DFT results

According to LC-ωPBE, W3Se4STe (P1) (remark: doubtful: it includes the strain energy of another functional's geometry) has an energy of mixing from W3S5Te and W3Se5Te in the Cm structure of 2.868 meV/atom.